{"compound": "HfTi3N4", "space_group": "R-3m", "method": "r²SCAN", "magnetization M [μ_B/atom]": 0.0}
{"compound": "Ba3MgO4", "space_group": "Amm2", "method": "r²SCAN", "magnetization M [μ_B/atom]": 0.0}